Task: estimate the r²SCAN result for a lithium-for-bismuth substitution in hexagonal Bi2Si3O9 in P63/m, No. 176 (1 in 4).
Answer: calculated max. energy gap near EF 2.837 eV and calculated electronic gap between occupied and empty levels 1.104 eV